Computed values

SiH3Cl adsorbed on fluorinated α-Al2O3(0001), with 15.3 bridging F per nm², coverage 0.73 per nm², intact by r2SCAN+rVV10 => net Bader charge on the adsorbate 0.02 e, vacuum level shift on adsorption -0.03 eV
ZnO on W(110) by rev-vdW-DF2 (remark: some starts fell apart, so it may be short-lived) => net Bader charge on the adsorbate -0.73 e, work function change on adsorption (one adsorbate per 1.14 nm²) -0.10 eV, highest harmonic wavenumber of the adsorbate 698 cm-1